First-principles data

- SnS2 [Fd-3m, No. 227]: derived from perturbation theory for the dielectric response (r2SCAN) maximum refractive index n over all polarization directions 2.54, average transverse effective charge of tin 3.75 e
- AgScSe2 [R-3m]: derived from perturbation theory for the dielectric response (r2SCAN) maximum refractive index n over all polarization directions 3.12, largest principal Born effective charge of Sc 4.62 e
- NiSiSe [Pca21]: derived from perturbation theory for the dielectric response (r2SCAN) maximum refractive index n over all polarization directions 4.89, average transverse effective charge of nickel -2.83 e
- HfGeTe4 [Cmc21, No. 36]: derived from perturbation theory for the dielectric response (r2SCAN) maximum refractive index n over all polarization directions 3.96, largest principal Born effective charge of Hf 4.17 e
- ZrCl4 [I41/amd, No. 141]: derived from perturbation theory for the dielectric response (r2SCAN) maximum refractive index n over all polarization directions 2.20, largest principal Born effective charge of Zr 5.90 e
- ZrBr4 [I4/mmm, No. 139]: derived from perturbation theory for the dielectric response (r2SCAN) maximum refractive index n over all polarization directions 2.19, largest principal Born effective charge of Zr 6.48 e
- NbCl4 [C2/m, No. 12]: derived from perturbation theory for the dielectric response (r2SCAN) maximum refractive index n over all polarization directions 2.35, largest principal Born effective charge of Nb 4.47 e
- InTeBr [P21/c, No. 14]: derived from perturbation theory for the dielectric response (r2SCAN) maximum refractive index n over all polarization directions 2.55, average transverse effective charge of indium 2.52 e
- TaSF3 [Immm, No. 71]: derived from perturbation theory for the dielectric response (r2SCAN) maximum refractive index n over all polarization directions 4.37, largest principal Born effective charge of Ta 17.10 e
- 3R-MoSe2 [R3m]: derived from perturbation theory for the dielectric response (r2SCAN) maximum refractive index n over all polarization directions 4.01, average transverse effective charge of molybdenum -1.33 e
- BiSBr [Pnma, No. 62]: derived from perturbation theory for the dielectric response (r2SCAN) maximum refractive index n over all polarization directions 2.94, average transverse effective charge of bismuth 4.98 e
- Ba2ZrSe4 [P42/ncm, No. 138]: derived from perturbation theory for the dielectric response (r2SCAN) maximum refractive index n over all polarization directions 2.80, largest principal Born effective charge of Zr 8.35 e
- WS2 [P31m]: derived from perturbation theory for the dielectric response (r2SCAN) maximum refractive index n over all polarization directions 4.84, average transverse effective charge of tungsten -0.98 e
- WMoO6 [Pc, No. 7]: derived from perturbation theory for the dielectric response (r2SCAN) maximum refractive index n over all polarization directions 2.55, largest principal Born effective charge of Mo 9.46 e
- NaBiSn2Te4 [C2/m, No. 12]: derived from perturbation theory for the dielectric response (r2SCAN) maximum refractive index n over all polarization directions 5.50, average transverse effective charge of bismuth 8.36 e
- BiTeCl [Pnma, No. 62]: derived from perturbation theory for the dielectric response (r2SCAN) maximum refractive index n over all polarization directions 3.77, average transverse effective charge of bismuth 4.59 e